First-principles data

| Formula | Symmetry | Case | Functional | Remark | Formation energy per atom [eV/atom] | experimental value |
|---|---|---|---|---|---|---|
| Pt<sub>3</sub>Cu<sub>4</sub> | I4/mmm | - | PET-OMat-S (machine-learned potential) | - | -0.11 | - |
| YSbS<sub>3</sub> | P2<sub>1</sub>/m | - | PBEsol | - | -1.21 | - |
| MnPtSe<sub>4</sub> | C2/m | two-dimensional crystal, number of layers: 1 | rVV10 | not the ground state | -0.25 | - |
| Ni<sub>2</sub>AuAgSn<sub>4</sub> | C2/m | - | PBEsol | - | -0.22 | - |
| Mg2ZnSi | Amm2 | - | r2SCAN | - | -0.07 | - |
| MoPdSe4 | P21/c | - | SevenNet-l3i5 (machine-learned potential) | - | -0.26 | - |
| Pd8Cu2In | C2/m | - | r2SCAN+rVV10 | doubtful: it includes the strain energy of another functional's geometry | -0.23 | - |
| Ta4Ti3VFe4 | P2/m | - | PET-OMat-S (machine-learned potential) | - | -0.21 | - |
| BaSr<sub>3</sub>Pd | Cmc2<sub>1</sub> | - | PBEsol | - | -0.27 | - |
| WMoTe4 | Cmm2 | - | HSE06 | doubtful: it includes the strain energy of another functional's geometry | -0.22 | - |
| Cu<sub>2</sub>CdGeS<sub>3</sub>Se | Cm | - | mBEEF | doubtful: it includes the strain energy of another functional's geometry | -0.43 | - |
| monoclinic RuTl2Cl2Br4 | C2/m | - | PET-OMat-S (machine-learned potential) | - | -0.80 | - |
| NbNi2Al5 | I4/mmm | - | PBEsol | - | -0.53 | - |
| TlNiO<sub>3</sub> | Pnma | - | HSE06 | doubtful: it includes the strain energy of another functional's geometry | -0.73 | - |
| KZrF<sub>5</sub> | Immm | - | vdW-DF2 | doubtful: it includes the strain energy of another functional's geometry | -3.78 | - |
| PtTa2Te6 | C2/m | - | r2SCAN+rVV10 | - | -0.38 | - |
| TeO<sub>2</sub> | Fdd2 | - | TM | doubtful: it includes the strain energy of another functional's geometry | -1.12 | TeO2 (P41212): formation enthalpy = -77.58 kcal/mol (291 K) |
| Zr<sub>4</sub>InC<sub>2</sub>S | P-6m2 | - | MS-PBEl | doubtful: it includes the strain energy of another functional's geometry | -1.11 | - |
| SrMgPdSi<sub>2</sub> | I-4m2 | - | HSE06 | doubtful: it includes the strain energy of another functional's geometry | -0.58 | - |
| CuPd<sub>5</sub>AuSn | Amm2 | - | LDA | doubtful: it includes the strain energy of another functional's geometry | -0.24 | - |
| In<sub>2</sub>Al<sub>3</sub>O<sub>8</sub> | C2/m | - | rMS-RPBEl | doubtful: it includes the strain energy of another functional's geometry | -2.10 | - |
| Ca<sub>3</sub>NiMnO<sub>6</sub> | R-3c | - | mBEEF | not the ground state; doubtful: it includes the strain energy of another functional's geometry | -2.60 | - |
| Ti<sub>3</sub>Fe<sub>5</sub>RuSi<sub>3</sub> | Imm2 | - | BEEF-vdW | - | -0.69 | - |
| AlBiV2O8 | P-1 | - | WC | doubtful: it includes the strain energy of another functional's geometry | -2.31 | - |